Computed values

NaLiAl2O4 (Pc), -1% biaxial strain in the (100) plane by WC -> harmonic average of the effective mass of holes over crystal directions 2.946 m_0